[rev-vdW-DF2] cleavage of SiH4* into SiH3* and H* on the (0001) face of ruthenium predosed with 3.1 Me-amd per square nanometre, 1.59 nm² cell, Me-amd: N,N'-dimethylacetamidinate (remark: this method missed its lab check on clean surfaces' barriers): reverse activation barrier from the separately adsorbed products = 0.69 eV
[optB88-vdW//rev-vdW-DF2] MoO2* dissociation to MoO* + O* on C/Mo(110) with 7.1 C atoms/nm², surface cell area 1.12 nm² (remark: the same calculation in rev-vdW-DF2 missed its lab check on clean surfaces' barriers; the surface itself rearranges; the layer rearranges into a higher form than its reference, and a lower one may exist; the layer rearranges into a lower form than its reference; the layer has a lower arrangement that the search missed; the search may have missed a lower arrangement of the layer; may include a further rebuilding of the surface): reverse activation barrier from the separately adsorbed products = 2.10 eV
[RPBE//rev-vdW-DF2] surface reaction CH3CH2I_ads → C2H5_ads + I_ads on Rh(111) with 3.0 × 10¹⁴ cm⁻² of preadsorbed CH2CHCH2, surface cell area 1.01 nm²: reverse activation barrier from the separately adsorbed products = 1.66 eV, energy of the transition state less that on the clean surface, both relative to the gas = 0.93 eV
[optB88-vdW//rev-vdW-DF2] reaction HI* → H* + I* on Ir(111) precovered with 1.9 (Cp) per nm², surface cell area 1.61 nm² (remark: the same calculation in rev-vdW-DF2 missed its lab check on clean surfaces' barriers; the layer has a lower arrangement that the search missed; counts from the reactant's rearranged layer; the top may be too high, as its layer is in a higher form than the reactant's; the saddle is mainly another motion than the bond's breaking): reverse activation barrier from the separately adsorbed products = 1.96 eV
[rev-vdW-DF2] decomposition of Al(CH3)3* to Al(CH3)2* + CH3* on Cl-covered Al/Ir-terminated IrAl(110) at 7.8 Cl/nm², surface cell area 1.02 nm² (remark: this method missed its lab check on clean surfaces' barriers; the layer rearranges into a higher form than its reference, and a lower one may exist; only an estimate, as no saddle converged): reverse activation barrier from the separately adsorbed products = 0.39 eV
[rev-vdW-DF2] the reaction SiH3Cl* → SiH3* + Cl* on Si-terminated IrSi(011) (axes b < a < c) precovered with 4.4 PF3 per nm², 1.57 nm² cell (remark: this method missed its lab check on clean surfaces' barriers; an adsorbed state may be short-lived; only an estimate, as no saddle converged): reverse activation barrier from the separately adsorbed products = 1.09 eV
[r²SCAN+rVV10//rev-vdW-DF2] surface reaction Mo(CH3NCH2)* ⟶ Mo* + CH3NCH2* over Si-terminated Mo3Si (110) bearing 17.7 Si per nm² of precoverage, surface cell area 1.35 nm² (remark: the same calculation in rev-vdW-DF2 missed its lab check on clean surfaces' barriers; the surface itself rearranges; an adsorbed state may be short-lived; the barrier may be too high, as the path starts above the reactants' lowest state; the search may have missed a lower arrangement of the layer; only an estimate, as no saddle converged): reverse activation barrier from the separately adsorbed products = 1.83 eV